First-principles data

SevenNet-l3i5 (machine-learned potential) gives HgCu$_2$SiO$_4$ (P$\bar{3}$m1, #164) a formation energy of -0.6 eV/atom. PBE predicts that intermetallic Hf$_2$Zr (P$\bar{3}$m1, #164) (under 1 GPa pressure) has a volume of 23 Å³/atom. r2SCAN+D3(BJ) predicts that t-HfO$_2$ has a formation energy of -3.8 eV/atom. As measured, HfO2 (phase not stated) has a formation enthalpy of -271.5 kcal/mol, or -3.924 eV/atom (298 K). PET-OMat-S (machine-learned potential) predicts that BP (Fm-3m) has a formation energy of 0.6 eV/atom. When BP (cubic, F-43m) is measured, the formation enthalpy is -27.6 kcal/mol, or -0.598 eV/atom (298 K). LAK predicts that rutile NiF$_2$ (+2.4% equibiaxial strain in (001)) has a magnetic moment of 0.0 μB/atom. GW (G₀W₀@PBE) predicts that PbCsI$_2$Br (Pmmm, #47) (optimization started from an orthorhombic Pmmm cell) has a computed band gap of 3.2 eV. PBEsol predicts that the barium manganese arsenide BaMn$_2$As$_2$ (I4/mmm, #139) (under 20 GPa pressure) has a magnetic moment of 0.6 μB/atom. rVV10 gives WMoO6 (Pm) (-2.4% uniaxial strain along [010]) a lowest optical phonon at the zone centre (negative if imaginary) of 79.31 cm⁻¹. PBEsol predicts that a 2D sheet of hafnium titanium zirconium telluride HfTiZr$_2$Te$_8$ (remark: doubtful: it includes the strain energy of another functional's geometry) has a formation energy of -0.8 eV/atom. r²SCAN predicts that ZrSi$_2$O$_6$ (C222, #21) (under 2 GPa pressure) has a computed band gap of 5.6 eV. SevenNet-0 (machine-learned potential) predicts that the barium calcium titanium oxide Ba$_2$CaTi$_3$O$_9$ (P4/mmm, #123) (+0.5% equibiaxial strain in (001)) has a volume of 13 Å³/atom. PBEsol+D3(BJ) gives Ga2AlAs3 (Imm2) (+0.8% uniaxial strain along [010]) an energy relative to the unstrained cell of 0.482 meV/atom and a uniaxial stress, positive in tension of 0.881 GPa.